Calculated properties

DFT-r2SCAN run on polar orthorhombic (Pca21) ZrO2 with Y on 6.25% of the cation sites and Nb on 6.25% of the cation sites, stress-free, one quasi-random Zr28Y2Nb2O64 cell, uniform polarization reversal through the tetragonal structure (remark: the same calculation in r2SCAN+rVV10 missed its lab check; probably an upper bound; real films switch at far lower fields) finished: ideal coercive field from the steepest point of the switching energy profile, forward = 8.3 MV/cm, Ec,int from the path's maximum slope, backward direction = 8.0 MV/cm
PBEsol on r²SCAN geometries run on trigonal ditantalum nitride (Ta2N) [P-31m, trigonal], substitutional Mo on the Ta site (remark: not checked against measurements) finished: E_sol(Mo), μ_Mo = E_bulk(Mo), μ_Ta = E_bulk(Ta) = 0.97 eV
r²SCAN+rVV10 run on phenol adsorbed on Si(100)-(2×1), with one H on each dimer atom, non-dissociative adsorption, θ = 0.85 nm⁻² finished: smallest interatomic distance between non-bonded adsorbate H and surface H atoms = 1.99 Å
rev-vdW-DF2 run on Sb-substituted Cu(111) (one host atom replaced in the top layer) (remark: this method missed its lab check on pure metals) finished: substitution energy E_sub with SbH3 gas minus 3/2 H2 as the Sb reservoir and solid Cu as the Cu reservoir = -2.42 eV, energy change on moving the impurity to this site from an equivalent site 4.1 Å below the surface = -1.69 eV
r²SCAN+rVV10 run on isolated slab with 6 metal-atom layers built from bulk P21/c HfO2 in the (-111) orientation, clean surfaces, 2 Lu substituting for Hf and 1 O vacancy per 44 Å² cell, dopants in the central layers (remark: not checked against measurements; the k-mesh can miss a band edge; 4f levels left out) finished: E_vac − E_VBM at the surface with the higher E_vac = 6.85 eV, ionisation potential referenced to the lower of the two faces' vacuum levels = 6.74 eV, electron affinity Eea of the termination with the higher vacuum energy = 3.12 eV, EEA on the low-vacuum-level side of the slab = 3.01 eV, computed energy band gap (counting any surface states) = 3.73 eV
DFT-r2SCAN run on amorphous InGaZnO4 (cooled at 270 K/ps), O atom (bonded to 2 In and 2 Ga at 1.89 to 2.45 Å), defect-free, quenched sample 4 (remark: such values missed their lab check; a learned potential made the glass) finished: nuclear quadrupole coupling constant C_Q of ¹⁷O = 5.21 MHz, electric field gradient asymmetry parameter = 0.69
LAK + Landauer transport run on the Si-terminated fluorite NiSi2(111) / 7 atomic planes of N-terminated rock-salt TiN(111) / Si-terminated fluorite NiSi2(111) junction, listed from the bottom up, matched at 7:12:7 surface cells, strained by up to 1.9%, each crystal's close-packed rows turned from the last one's by 11° then 11°, the two leads aligned (remark: the same calculation in r2SCAN missed its lab check on sharp joins of pure metals; an idealized interface) finished: resistance-area product = 3.78 fΩ m², mean reflection coefficient for electrons = 66.7 %, area-normalized Landauer conductance = 0.1762 ×10¹⁵ S/m²
ωB97M-V//ωB97X-D3(BJ) run on the gas-phase ion-pair formation e⁻ + SnCl2(OH)2 → SnCl(OH)2⁺ + Cl⁻ + e⁻ (remark: not checked against measurements) finished: reaction threshold energy from thermochemistry at 0 K = 8.36 eV
PBEsol on r²SCAN geometries run on cubic scandium trialuminide (Al3Sc) [Pm-3m, cubic], substitutional Ga on the Sc site (remark: not checked against measurements) finished: E_sol(Ga), μ_Ga = E_bulk(Ga), μ_Sc = E_bulk(Sc) = 2.70 eV
DFT-r2SCAN run on monoclinic HfO2 [P21/c], C on O's site next to Y on Hf's site, charge +3, at a 3-fold site of O, C1 symmetry, local vibrational mode: the 2nd highest of 2 finished: fraction of the mode's kinetic energy localized on the defect's C atom = 0.55, proportion of the vibrational mode's kinetic energy carried by an O neighbour 1.29 Å away from the C of the defect (greater share of 2 such neighbours) = 0.36, proportion of the vibrational mode's kinetic energy carried by an O neighbour 1.29 Å away from the C of the defect (lesser share of 2 such neighbours) = 0.09
ωB97M-V/C-PCM//B3LYP-D4 run on the aqueous cleavage of the Si-N bond of Si(NH2)2(OH)-NHSiH3 (a cluster model of silicon nitride) by HF with H3O⁺, 3 further explicit waters, etchant at 1 mol/L, its parts already together, a second alternative to the lowest path found, associative path (remark: this method missed its lab check; ωB97M-V's Si-N barriers are far below those from measured etch rates) finished: Gibbs energy of activation at 25 °C taken as the largest increase from the reactants or any preceding minimum = 40.5 kJ mol⁻¹
r²SCAN+rVV10 run on Ca-Zr co-doped wurtzite AlN with 25% Ca and 25% Zr on the cation sites, zero stress, single Al24Ca12Zr12N48 SQS, lowest-energy unconstrained switching path found, 48 f.u. reversed finished: transition-state cell volume normalised by the number of cation sites = 25.96 Å^3, c/a ratio at the transition state = 1.423, computed energy band gap (at the transition state) = 1.52 eV
DFT-PBEsol run on C at the Σ13 (431)[-111] symmetric tilt grain boundary in bcc Mo, A = 1.01 nm² per solute (remark: only its sign in r2SCAN was checked against measurements) finished: Rice-Wang change in work of separation per solute atom, solute left in its as-cleaved position (negative if embrittling) = 0.35 eV
RPBE ΔSCF on r²SCAN+rVV10 geometries run on clean (110)-oriented RuAl surface, F atom (bonded to Al and Ru of the surface; one of 2 alike) of reacted F2 (split into 2 × F (on Al and Ru)), 1.00 nm⁻² coverage (remark: not checked against measurements; other products may be lower) finished: F 1s core-level shift (CLS) in binding energy from F bonded to F in the free F2 molecule, after addition of the adsorbate-free work function = -7.92 eV
optB88-vdW//rev-vdW-DF2 run on the reaction Ti(C2H5)(CH3)Cl2* → Ti(C2H4)(CH3)Cl2* + H* on Al-terminated Al3Ti(110) (remark: this method puts whole depositions too far uphill) finished: reaction energy with each species adsorbed separately = 0.35 eV
DFT-r2SCAN run on As on Ga's site with added H near the interface of Al2O3 on As-terminated In0.5Ga0.5As(001), 8.3 Å deep in In0.5Ga0.5As, interface 1, top As-terminated In0.5Ga0.5As(001)/Al2O3 interface (remark: one site in one model; not checked against measurements) finished: hydrogen binding energy (positive when bound, relative to the free atom) for a charge-conserving reaction at q = 0 = 1.83 eV